Calculated properties

[r²SCAN] rutile (TiO2), F interstitial defect (F_{i}): nearest-neighbour F–Ti distance, charge state -1 = 2.12 Å